With r²SCAN+rVV10, we obtain for In2ZrSe3 in P21/m a bulk modulus of 24 GPa.
Calculations on CdMn7O12 in Im-3, no. 204 with r²SCAN yield a bulk modulus of 216 GPa.
With r²SCAN+rVV10, we obtain for Ag2GeTe2Se in Cmc21, no. 36 a bulk modulus of 48 GPa.
With r²SCAN+U, we obtain for La2MnZrO6 in P21/c, no. 14 a bulk modulus of 150 GPa.
Calculations on Y4InTe3 in Cmmm, no. 65 with r²SCAN+rVV10 yield a bulk modulus of 60 GPa.
Calculations on Li3Co2GaO6 in P-3m1, no. 164 with r²SCAN+U yield a bulk modulus of 156 GPa.
Calculations on Pr4Ni2InB6 in R-3m, no. 166 with r²SCAN yield a bulk modulus of 96 GPa.
With r²SCAN, we obtain for Sc3TlB in Pm-3m a bulk modulus of 82 GPa.
Calculations on Zr3NbC4 in R-3m, no. 166 with r²SCAN yield a bulk modulus of 250 GPa.
With r²SCAN+rVV10, we obtain for ε-indium monoselenide a bulk modulus of 28 GPa. Measurements on InSe (phase not stated) find a bulk modulus of 24 GPa.
Calculations on La2Zn2O5 in Pnma, no. 62 with r²SCAN yield a bulk modulus of 124 GPa.
With r²SCAN, we obtain for sigma-phase Nb2Al a bulk modulus of 167 GPa.
With r²SCAN, we obtain for half-Heusler MgAuSn in F-43m, no. 216 a bulk modulus of 80 GPa.
With r²SCAN, we obtain for MnFe4Ga in P-1 a bulk modulus of 135 GPa.
Calculations on CaY3Se4 in Cmmm, no. 65 with r²SCAN+rVV10 yield a bulk modulus of 78 GPa.
Calculations on Ga3Te in R-3m, no. 166 with GGA-PBEsol yield a bulk modulus of 50 GPa.
Calculations on Mg2NbN3 in C2/c, no. 15 with r²SCAN yield a bulk modulus of 155 GPa.
Calculations on Zr2PtSi2 in Immm with r²SCAN+rVV10 yield a bulk modulus of 179 GPa.
Calculations on Y2CrO6 in I-42m, no. 121 with r²SCAN yield a bulk modulus of 133 GPa.
With r²SCAN+rVV10, we obtain for MgInGaS4 in I-4, no. 82 a bulk modulus of 41 GPa.
Calculations on Os2Al3 in I4/mmm, no. 139 with r²SCAN yield a bulk modulus of 220 GPa.
Calculations on BaMg3Hg2 in C2/m, no. 12 with r²SCAN yield a bulk modulus of 36 GPa.
Calculations on K14In4O13 in P21/c, no. 14 with r²SCAN+rVV10 yield a bulk modulus of 42 GPa.
Calculations on ordered In0.5Al0.5O in R-3m, no. 166 with r²SCAN+rVV10 yield a bulk modulus of 172 GPa.